First-principles data

1. 4H-silicon carbide (P6_3mc, #186), iron replacing silicon (FeSi), 4H polytype, charge 0, spin 2, on the hexagonal site of Si, about Cs symmetry, nucleus: Si with 4 C at 1.88 to 1.90 Å, 3.07 Å from the atom with the most spin, mean of 2 alike: DFT-HSE06 (remark: the isotropic part lacks core polarization) eigenvalue of A(²⁹Si) closest to zero -7.62 MHz, middle principal silicon-29 HFC value by magnitude -8.12 MHz, ²⁹Si principal hyperfine coupling constant of largest magnitude -8.94 MHz
2. wurtzite gallium nitride (P6_3mc, #186), lithium replacing gallium complexed with interstitial lithium (Li_Ga–Li_i), charge -1, Cs symmetry, local vibrational mode: the 6th highest of 9 found about its light atoms, in a phonon gap: DFT-r2SCAN (remark: its lab check passed, but had no case like this; further local modes may be missing) isotope shift of the harmonic wavenumber (⁶Li in place of ⁷Li at both of the defect's Li) 7.3 cm-1, harmonic wavenumber shift Δν for ¹⁵N-for-¹⁴N substitution at one nitrogen atom 1.85 Å from the defect's lithium -6.9 cm^-1
3. bare (10-10) surface of wurtzite ZnO, ligand transfer O* + SF4 → O-SF3* + F*, which hands F to a top Zn atom (originally bonded to 3 O), surface unit cell of 1.34 nm²: rev-vdW-DF2//r2SCAN+rVV10 (remark: not checked against measurements) reactant adsorption energy before reaction (negative means binding) -1.27 eV, energy of the product relative to the separated reactants -1.21 eV
4. the gas-phase dissociative electron attachment e⁻ + TeHMe → TeMe + H⁻: B2GP-PLYP-D3(BJ)//ωB97X-D3(BJ) (remark: not checked against measurements) thermochemical onset at 0 K 2.08 eV
5. an O vacancy holding one H in amorphous InGaZnO4 (cooled at 3 K/ps), mean over 3 sites with 1 In + 1 Ga + 2 Zn around the site: DFT-HSE06 (remark: a learned potential made the glass; not checked against measurements; in r2SCAN it would probably ionise first at some sites) lowest Eb, metal-bound H → OH, single hop, charge +1 1.49 eV
6. the reaction Mo((CH3)3CN)2N* → Mo((CH3)3CN)N* + (CH3)3CN* on Mo/N-terminated β-Mo2N(001): RPBE//rev-vdW-DF2 (remark: this method puts whole depositions too far uphill; the program warned about an electronic state) reaction energy with each species adsorbed separately 0.25 eV
7. amorphous SiO2 film surface with an areal OH density of 4.1/nm², MoCl5 adsorbed on a full inhibitor layer of HCOOH (bound by HCOOH + OH* → CHO2* + H2O; 4.1 per nm²), 1.45 nm² surface unit cell: transition-state theory on r2SCAN+rVV10 (remark: not checked against measurements; one patch of a glass that a learned potential made; the slab has a lower form; with estimated vibrations) Ea(molecular desorption, 400 °C) in the Arrhenius rate law 0.89 eV, log10 of the attempt frequency for molecular desorption in s⁻¹ at 400 °C 17.6, log10 of the first-order rate constant for molecular desorption in s⁻¹ at 250 °C 8.9, log10 of the first-order rate constant for molecular desorption in s⁻¹ at 400 °C 10.9, log10 of the first-order rate constant for molecular desorption in s⁻¹ at 550 °C 12.1
8. gas-phase reaction W(NtBu)2(OiPr)2 → W(NtBu)2H(OiPr) + Me2CO: PBE0-D3(BJ) (remark: not checked against measurements) HTS − H_reactants at 298 K, single step 158.6 kJ/mol, one-step activation entropy at 298 K and 1 bar -1 J/(mol K)
9. (Mg, Ta)-codoped w-AlN with Mg on 8.33% and Ta on 4.17% of cation sites, zero stress, one Al42Mg4Ta2N48 special quasirandom structure (SQS), single-domain: DFT (LDA) (remark: not checked against measurements) C11 361 GPa, C12 141 GPa, C13 118 GPa, C33 312 GPa, C44 107 GPa
10. amorphous-phase HfF4, reaction Hf* + F* + Hacac(g) → Hf(acac)* + HF(g) at a top Hf atom (originally bonded to 6 F), surface unit cell of 1.39 nm²: RPBE//r2SCAN+rVV10 (remark: not checked against measurements; one site of one small amorphous model) reaction energy ΔE for taking up the ligand -0.19 eV
11. amorphous Al2O3 film surface with an areal OH density of 7.2/nm², reaction MoCl5 → MoCl4* + Cl* at a full inhibitor layer of 1,2,4-triazole (bound by triazole + OH* → C2H2N3* + H2O; 2.7 per nm²), 1.11 nm² surface unit cell: optB88-vdW//r2SCAN+rVV10 (remark: not checked against measurements; one patch of a glass that a learned potential made; the slab has a lower form) reaction energy from the separated reactants to the adsorbed products -1.71 eV
12. native copper oxide modeled as Cu2O(100) with 5.6 bridging OH nm⁻², reaction [C4H9O3P]H* + HfCl4 → [C4H9O3P]HfCl3* + HCl at a full inhibitor layer of butylphosphonic acid (bound by BuPO3H2 + OH* → PC4H10O3* + H2O; 5.6 per nm²), less one molecule per cell,, 10 Pa gas pressure, 1.43 nm² cell: transition-state theory on optB88-vdW//r2SCAN+rVV10 (remark: not checked against measurements; from a constrained structure, not a true saddle; the reference layer relaxed to a lower form; with estimated vibrations) log k (base 10, k in s⁻¹) for the surface reaction from the adsorbed state at 250 °C -2.4
13. missing O atom with F added, near the boundary of amorphous HfO2 on amorphous In2O3, d_int = 0.6 Å (in a-In2O3, from interface #1): DFT-r2SCAN (remark: one site in one model; shallow levels aren't counted) stable defect charge from VBM to CBM of amorphous In2O3 1 e
14. an isolated pair of neutral S and V atoms, lowest electronic state found, head-on collision, by centre-of-mass energy: scalar-relativistic LDA (remark: not checked against measurements) minimum internuclear distance at a collision energy of 1000 eV 0.4588 Å, minimum internuclear distance at a collision energy of 3000 eV 0.3013 Å
15. baddeleyite-type hafnium oxide, magnesium replacing hafnium (MgHf), net spin moment: 0 μB for charge 0, 1 μB for charge -1: HISS (remark: one charge is never the lowest (negative U); such values missed their lab check) relaxation energy in charge state -1, from the equilibrium geometry of charge state 0 4.60 eV
16. palladium silicide (P-62m, #189), interstitial silicon (Si_i): r2SCAN + defect scattering theory (remark: not checked against measurements; the crystal distorts easily, so it may depend on the cell; a host atom left its site as it relaxed; may depend on the cell's size; may not be converged with the cell's size) Δρ0,avg/c in the dilute limit 37.8 μΩ cm per at.%, a-axis residual resistivity per atomic percent in the dilute limit 46.6 μΩ cm per at.%, dilute-limit defect resistivity per at.% for current along c 20.4 μΩ cm per at.%